Task: estimate the LDA result for tetragonal Hf1 O6 Sr2 Ti1 (space group #87).
Answer: formation energy from the elements -3.70 eV/atom

Q: What does PBEsol give for monoclinic Ga1 Ir4 Sr2 Zr2 (space group #12) (remark: doubtful: it includes the strain energy of another functional's geometry)?
A: The formation energy from the elements is -0.42 eV/atom.